clean β-Si3N4(0001) surface, O atom (bonded to O, and to Si of the surface) of intact adsorbed O2, surface concentration Γ = 0.67 nm⁻²
functional: PBEsol ΔSCF on r²SCAN+rVV10 geometries
remark: its lab check passed, but had no case like this; the surface is metastable, as it has a lower form; at best metastable, as a reacted form is lower; less sure, as electrons probably drifted into a level that the hole pulls down
core-level O 1s binding energy (from the vacuum level of the adsorbate-free surface, calibrated to one measured line): 537.19 eV

gaseous thionyl chloride (SOCl2), O atom (bonded to S), free molecule
functional: HSE06 ΔSCF on r²SCAN+rVV10 geometries
core-level O 1s binding energy (from the vacuum level, calibrated to one measured line): 539.06 eV
core-level O 1s binding-energy shift (relative to O bonded to 2 H in gaseous H2O): -0.84 eV

amorphous Al2O3 with a surface OH density of 7.2 nm⁻², surface O atom (bonded to H and 2 Al; donating an H bond to O; 2.5 Å below the adsorbate-free surface's top heavy atom) beside intact adsorbed SiF2, surface concentration Γ = 0.90 nm⁻²
functional: r²SCAN ΔSCF on r²SCAN+rVV10 geometries
remark: its lab check passed, but had no case like this; one small patch, and a learned potential made the glass; the surface is metastable, as it has a lower form; a bond of the surface opens
core-level O 1s binding energy (from the vacuum level of the adsorbate-free surface, calibrated to one measured line): 538.08 eV
core-level O 1s binding-energy shift (relative to the substrate's own line): 2.04 eV
initial-state part of the O 1s shift (relative to the substrate's own line): 1.46 eV
final-state (screening) part of the O 1s shift (relative to the substrate's own line): 0.58 eV

monoclinic HfO2(010) sandwiched between W(110) electrodes with 5.6 additional O atoms/nm², O atom (bonded to 1 Al at 2.00 Å, 2 W at 2.12 to 2.33 Å and 1 Hf at 2.28 Å; bonded to the added Al; 1.8 Å into the monoclinic HfO2(010) from the electrode's outer plane) at Al on Hf's site (3.0 Å into the monoclinic HfO2(010) from the electrode's outer plane) in a stack
functional: PBEsol ΔSCF on r²SCAN geometries
remark: atoms' shifts narrowly missed their lab check; one small model of the interface; the oxide's binding energies are probably too high
core-level O 1s binding energy (from the Fermi level, calibrated to one measured line): 530.76 eV